First-principles data

Na4CaSb2 (R-3m); GGA-PBEsol; c13 8.64 GPa; c33 48.55 GPa; c44 12.95 GPa; ν_VRH 0.263; longitudinal sound velocity vl (polycrystalline) 3.759 km s⁻¹; transverse acoustic velocity vT in polycrystalline form 2.131 km s⁻¹
SiSbSe3 (R-3, No. 148); r²SCAN+D3(BJ); c13 11.32 GPa; c33 28.98 GPa; c44 8.66 GPa; ν_VRH 0.280
ordered Mg0.25Cd0.5Zn0.25S (R3m, No. 160); HSE03; c13 40.74 GPa; c33 108.0 GPa; c44 18.37 GPa; ν_VRH 0.343; longitudinal sound velocity vl (polycrystalline) 4.789 km s⁻¹; transverse acoustic velocity vT in polycrystalline form 2.342 km s⁻¹
SrAg2S2 (P-3m1, No. 164); r²SCAN; c13 41.40 GPa; c33 96.17 GPa; c44 23.07 GPa; ν_VRH 0.315; longitudinal sound velocity vl (polycrystalline) 4.165 km s⁻¹; transverse acoustic velocity vT in polycrystalline form 2.164 km s⁻¹
NiSnO2 (P6_3/mmc, No. 194); HSE06 (remark: not the ground state); c13 87.41 GPa; c33 448.8 GPa; c44 58.02 GPa; maximum spin magnetic moment on a single atom 1.730 Bohr magnetons; ν_VRH 0.290; longitudinal sound velocity vl (polycrystalline) 5.952 km s⁻¹
InGa3Al4Sb8 (R3m); r²SCAN; c13 26.40 GPa; c33 107.5 GPa; c44 27.85 GPa; ν_VRH 0.252; empirically predicted hardness HV 4.762 GPa; longitudinal sound velocity vl (polycrystalline) 4.414 km s⁻¹
ZnGa2SnN4 (I-42m, No. 121); GGA-PBEsol; c13 135.9 GPa; c33 241.3 GPa; c44 121.5 GPa; ν_VRH 0.286; longitudinal sound velocity vl (polycrystalline) 6.607 km s⁻¹; transverse acoustic velocity vT in polycrystalline form 3.615 km s⁻¹
ordered Cs0.5Rb0.5LiS (P4mm, No. 99); GGA-PBEsol; c13 15.91 GPa; c33 29.39 GPa; c44 12.30 GPa; ν_VRH 0.238; longitudinal sound velocity vl (polycrystalline) 3.582 km s⁻¹; transverse acoustic velocity vT in polycrystalline form 2.100 km s⁻¹
CuCo5 (P-62m, No. 189); GGA-PBEsol; c13 130.4 GPa; c33 436.8 GPa; c44 97.78 GPa; maximum spin magnetic moment on a single atom 1.638 Bohr magnetons; ν_VRH 0.293; longitudinal sound velocity vl (polycrystalline) 6.335 km s⁻¹
GeSi4C5 (P3m1); GGA-PBEsol; c13 57.19 GPa; c33 530.3 GPa; c44 150.6 GPa; ν_VRH 0.175; empirically predicted hardness HV 26.86 GPa; longitudinal sound velocity vl (polycrystalline) 10.87 km s⁻¹
LuSc2Ga2N5 (R-3m); GGA-PBEsol; c13 102.4 GPa; c33 409.4 GPa; c44 83.72 GPa; ν_VRH 0.299; longitudinal sound velocity vl (polycrystalline) 6.842 km s⁻¹; transverse acoustic velocity vT in polycrystalline form 3.663 km s⁻¹
Al3P2As (P-4m2, No. 115); GGA-PBEsol; c13 62.23 GPa; c33 119.8 GPa; c44 56.56 GPa; ν_VRH 0.274; empirically predicted hardness HV 6.584 GPa; longitudinal sound velocity vl (polycrystalline) 7.026 km s⁻¹
Na2BaS2 (P-3m1, No. 164); GGA-PBEsol; c13 25.31 GPa; c33 57.80 GPa; c44 24.79 GPa; ν_VRH 0.257; longitudinal sound velocity vl (polycrystalline) 4.600 km s⁻¹; transverse acoustic velocity vT in polycrystalline form 2.630 km s⁻¹
Fe3Al2Si (P-3m1, No. 164); r²SCAN; c13 70.30 GPa; c33 388.4 GPa; c44 80.79 GPa; maximum spin magnetic moment on a single atom 0.734 Bohr magnetons; ν_VRH 0.249; longitudinal sound velocity vl (polycrystalline) 7.031 km s⁻¹
ZrAuAl2 (P4/mmm); GGA-PBEsol; c13 88.08 GPa; c33 193.5 GPa; c44 78.03 GPa; ħω_p (directional average) 5.093 eV; ab-plane unscreened plasma frequency 4.903 eV; c-axis Drude plasma frequency 5.454 eV
CsScO2 (P63/mmc); LDA; c13 44.51 GPa; c33 220.1 GPa; c44 34.05 GPa; ν_VRH 0.278; longitudinal sound velocity vl (polycrystalline) 5.834 km s⁻¹; transverse acoustic velocity vT in polycrystalline form 3.236 km s⁻¹